Simulation summary

Formula  Symmetry  System  Theory  Remark  Result
amorphous SiBCN containing 8 atomic percent hydrogen (modeled as Si28B24N54C8H10)  -  one CO2 molecule, at one cell's bottleneck, in a ring of 5 Si, 4 B, 1 C and 8 N atoms, centred 1.32 Å from the nearest atom of the undisturbed glass, closest contact O to H 2.04 Å, at the transition state  r2SCAN+rVV10  the glass is a bond-switching model; for the intact gas, which may also react with the glass  harmonic wavenumber ν̃ of the 7th highest guest mode in a rigid glass matrix 160 cm^-1; harmonic wavenumber ν̃ of the 8th highest guest mode in a rigid glass matrix 90 cm^-1
gas-phase reaction [ZnCl(OEt)]2 → 2 ZnCl(OEt)  -  -  a collision-limit estimate on r2SCAN-D4//PBE0-D3(BJ)  not checked against measurements  log10 of the upper limit to the high-pressure-limit rate constant (s⁻¹) at 200 °C -0.7; log10 of the upper limit to the high-pressure-limit rate constant (s⁻¹) at 300 °C 2.9; log10 of the upper limit to the high-pressure-limit rate constant (s⁻¹) at 400 °C 5.4
Al  Fm-3m  As on Al's site at the intrinsic stacking fault on (111)  r2SCAN (VASP)  not checked against measurements  segregation energy at the site closest to the fault plane (negative = bound) -0.104 eV
gaseous P(NH2)  -  name: amidophosphorus  ωB97M-V//ωB97X-D3(BJ)  a ground state's spin is unsure  change in cation energy upon geometry optimization from the neutral structure -0.30 eV; E(anion, optimized) − E(anion, neutral geometry) -0.04 eV
CO on Rh(111)  -  -  r2SCAN+rVV10//rev-vdW-DF2  the same calculation in rev-vdW-DF2 missed its lab check on binding energies; the slab's lower magnetic state isn't used  G_ads (harmonic), 10 Pa, 200 °C -1.12 eV; G_ads (harmonic), 10 Pa, 300 °C -0.89 eV; G_ads (harmonic), 10 Pa, 400 °C -0.65 eV
2-atom Mo cluster on bare bixbyite In2O3(111)  -  putative ground state, reactive adsorption included  rev-vdW-DF2  the same calculation in r2SCAN+rVV10 missed its lab check; it reacts with the surface, and a lower structure may well be missing  −E_form per atom of the adsorbed cluster, relative to isolated adatoms (positive = stable) -0.40 eV; energy per metal atom referenced to the bulk phase of the metal 0.88 eV; average binding energy per atom of the supported cluster, free-atom reference (positive = bound) 5.88 eV
am-InGaZnO4  -  In atom (bonded to 6 O; 3.86 Å from the defect) at an O vacancy holding one H (charge -1; as H on metal; the missing O was bonded to 1 In, 1 Ga and 1 Zn; nearest metals Zn at 2.0 Å, In at 2.1 Å, Ga at 2.2 Å, Ga at 2.6 Å and Ga at 2.9 Å)  r2SCAN  not checked against measurements; a learned potential made the glass; it may ionize in a larger cell; metals trap two of the electrons, and in HSE06 such forms are almost never as stable as charge +1; without the cell's charged background, about 0.2 eV higher per unit of positive charge; with the core hole its sign may differ  In 1s BE shift (initial state only) vs. mean In BE of the defect-free film 0.21 eV; defect-induced initial-state shift in the In 1s binding energy of the same atom -0.10 eV
Al in place of one Ru atom 4.6 Å below the Ru(10-10) surface  -  -  rev-vdW-DF2  this method missed its lab check on pure metals  substitutional formation energy E_form (Al supplied by solid aluminum, Ru removed to solid ruthenium) -0.59 eV
one Cs atom on free-standing pristine monolayer 1T-HfS2  -  -  r2SCAN+rVV10  not checked against measurements; may not be converged  out-of-plane migration barrier through the layer from the landing site 8.71 eV
gaseous ZrCp2Cl  -  name: chlorobis(cyclopentadienyl)zirconium  ωB97X-D3(BJ)  -  Hirshfeld atomic charge of Zr 0.37 e; Hirshfeld partial charge on each cyclopentadienyl group -0.04 e; Hirshfeld atomic charge of Cl -0.30 e; integrated spin density on the Zr atom (Hirshfeld partitioning) 0.77; Hirshfeld spin population on each cyclopentadienyl ligand 0.11; integrated spin density on the Cl atom (Hirshfeld partitioning) 0.01
unsaturated bond on a Si atom bonded to three O atoms, close to the interface of SiO2 on Si0.75Ge0.25(001) strained to match Si  -  3.6 Å into the amorphous SiO2 from interface 2, total charge 0, reaction: Si• + H2 → Si-H + H  r2SCAN  one path at one site in one model; the same calculation in HSE06 missed its lab check  forward energy barrier 0.46 eV
Si0.5Ge0.5(100)-(2×1) with the dangling bond of every dimer atom saturated by one H  -  O atom (in O3Ru; bonded to Ru, and to Si of the surface) of reacted RuO4 (split into O3Ru (on Ge and Si) and O (on Si)), θ = 0.82 nm⁻²  PBEsol ΔSCF on r2SCAN+rVV10 geometries  not checked against measurements; one random arrangement of the alloy; other products may be lower  O 1s binding energy shift relative to O bonded to Ru in gas-phase RuO4 -4.15 eV
the first transition state in the aqueous cleavage of the Si-O bond of Si(OSiH3)2F-OSiH3 (a cluster model of SiO2) by water (helped by H3PO4)  -  3 further explicit waters, etchant at 1 mol/L, associative path; at this point: Si-O forms  B3LYP-D4/C-PCM  -  d(Si–O) for the bond to the leaving group 1.643 Å; magnitude of the imaginary wavenumber 86 cm^-1; incipient Si–O bond length 2.246 Å; ∠(forming bond, bond to LG) 81 deg
gas-phase dissociative ionization e⁻ + BMe2(AsH3) → BMe2 + AsH3⁺ + 2 e⁻  -  -  PBE0-D3(BJ)//ωB97X-D3(BJ)  not checked against measurements; the neutral has a lower form  thermodynamic energy threshold E_thr at 0 K 10.32 eV
amorphous 2:1:1 indium-gallium-zinc oxide  -  In atom (bonded to 5 O and 1 H; to 6 O without the defect; 1.94 Å from the defect) at an O vacancy holding two H (charge +2; as one H on metal and a hydroxyl; the missing O was bonded to 3 In; nearest metals In at 1.9 Å, In at 2.1 Å, In at 2.3 Å, In at 3.1 Å and Ga at 3.3 Å)  HSE06 on r2SCAN geometries  such values missed their lab check, which had only other elements; a learned potential made the glass  ¹¹⁵In quadrupolar coupling constant C_Q 83 MHz
hexagonal La2O3  P-3m1  Si on La's site next to a vacancy of O, in its lowest form at each charge  DD-r2SCAN  not checked against measurements  lowest eigenvalue of the elastic dipole tensor in charge state +3, with the Fermi level at the VBM (positive for lattice expansion) -13.3 eV; middle of the three eigenvalues of the elastic dipole P, charge state q = +3, Fermi level pinned at the VBM, P > 0 for expansion -7.8 eV; highest elastic dipole principal value for the defect with charge +3, Fermi level at the top of the valence band (expansion positive) 7.3 eV
NH2 on the Si-terminated C49-TiSi2(021) surface (a < c < b)  -  -  optB88-vdW//rev-vdW-DF2  the same calculation in rev-vdW-DF2 missed its lab check  formation energy with NH3(g) and H2(g) as reference states -1.40 eV
amorphous 1:3:2 indium-gallium-zinc oxide  -  O atom (bonded to 1 In and 2 Ga; 2.80 Å from the defect) at an O vacancy (charge +2; the missing O was bonded to 1 In, 1 Ga and 1 Zn; nearest metals Zn at 2.4 Å, In at 2.9 Å, Ga at 3.2 Å, Ga at 3.3 Å and Ga at 3.4 Å)  HSE06 on r2SCAN geometries  such values missed their lab check; a learned potential made the glass  C_Q(¹⁷O) 5.86 MHz
reaction Ti(N(CH3)2)2Cl* → Ti(N(CH3)2)2* + Cl* on N/Ti-terminated TiN(100)  -  -  r2SCAN+rVV10//rev-vdW-DF2  this method puts whole depositions too far uphill  ΔE_rxn (species adsorbed separately) 0.67 eV
clean (110) surface of molybdenum  -  surface Mo atom (bonded to 10 Mo, and to 3 C of the adsorbate; 0.2 Å above the adsorbate-free surface's top heavy atom) beside intact adsorbed hexafluorobutadiene, θ = 0.89 nm⁻²  RPBE ΔSCF on r2SCAN+rVV10 geometries  its lab check passed, but had no case like this; at best metastable, as a reacted form is lower  Mo 3d5/2 binding energy (referenced to the Fermi level, calibrated to one measured line) 227.84 eV; binding energy offset of the molybdenum 3d5/2 photoemission peak from the substrate's own peak -0.06 eV
vacancy-compensated Y-doped Pca2₁ ZrO2, Y on 6.25% of cation sites and vacancies on 1.56% of O sites  -  in-plane lattice fixed to the polar phase's (111) plane at +2% biaxial strain, most stable orientation of this phase, one Zr30Y2O63 special quasirandom structure  r2SCAN+rVV10  -  average AIM (Bader) charge of Y 2.25 e; average AIM (Bader) charge of Zr 2.69 e; average AIM (Bader) charge of O -1.35 e
surface decomposition of Hf(CH2)* to Hf* + CH2* on the mixed Hf/N termination of HfN(100)  -  -  harmonic transition-state theory on r2SCAN+rVV10//rev-vdW-DF2  the same calculation in rev-vdW-DF2 missed its lab check on barriers; the program warned about an electronic state  log10(k_f/s⁻¹) at 200 °C -8.2; log10(k_f/s⁻¹) at 300 °C -4.5; log10(k_f/s⁻¹) at 400 °C -2.0; log10 k_b (s⁻¹ per site, unit coverages) at 300 °C 7.8
Si  Fd-3m  Ti dopant on the Si lattice site at the Shockley partial with 90° between its line and Burgers vector, Burgers vector 1/6⟨112⟩, line along ⟨110⟩, glide plane (111), core structure: glide set, with the double-period reconstruction, one defect per 15.4 Å of line  HSE06 on r2SCAN geometries  the same calculation in r2SCAN missed its lab check  E_b to the dislocation (E_b > 0 attractive), E_F − E_VBM = 0.09 eV 1.00 eV; E_b to the dislocation (E_b > 0 attractive), E_F − E_VBM = 0.97 eV 1.22 eV
Lu-doped m-HfO2 (P21/c), 18.8 cat% Lu, with 4.69% compensating O vacancies  -  stress-free, Hf26Lu6O61 SQS supercell, one configuration  r2SCAN+rVV10  -  CN_eff(Lu) 6.5; d_mean(Lu), bond length 2.231 Å; CN_eff(Hf) 6.4; d_mean(Hf), bond length 2.114 Å; CN_eff(O) 3.4; d_mean(O), bond length 2.131 Å